First-principles data

| Crystal | Space group | Case | Method | Remark | Result |
|---|---|---|---|---|---|
| BaSnF6 | R-3m | - | PBEsol | - | calculated bandgap energy 4.92 eV |
| Ba3HfTi2O9 | P-3m1 | - | r2SCAN+D3(BJ)-ATM | - | conduction-band effective mass 0.69 m₀ |
| CoSn2 | I4/mcm | -1.5% uniaxial strain along [110] | MS2 | - | N(E) within ~0.2 eV of EF 0.444 states/eV per atom |
| Hf4CN3 | Cmmm | - | LDA | doubtful: it includes the strain energy of another functional's geometry | formation enthalpy -1.99 eV per atom |
| Mg2Zn5O7 | R3m | - | PBEsol | without LO-TO splitting | highest phonon wavenumber at q = 0 (without LO–TO splitting) 632 cm⁻¹ |
| TiVGe | P-62m | - | SevenNet-0 (machine-learned potential) | without LO-TO splitting | highest phonon wavenumber at q = 0 (without LO–TO splitting) 289 cm⁻¹ |
| MgZn3Te4 | P-4m2 | - | G0W0+BSE | - | real part of the complex refractive index at 589 nm with excitonic effects 2.984 |
| CoSnCl5F | P1 | at 2 GPa | PBEsol | - | net magnetization 0.38 Bohr magnetons per atom |